First-principles data

At the DFT-r2SCAN level, osmium impurity atoms dissolved in ZrN [Fm-3m, No. 225] (rich limits from the elemental reference phases or the onset of spontaneous vacancy formation, neglecting secondary compound phases) (remark: this method missed its lab check) shows an equilibrium activation energy Q for diffusion via N vacancies in the Zr-rich limit, measured from its lowest-energy site of 3.19 eV and an equilibrium E_a for N-vacancy-assisted diffusion from the ground-state site, N-rich of 8.72 eV.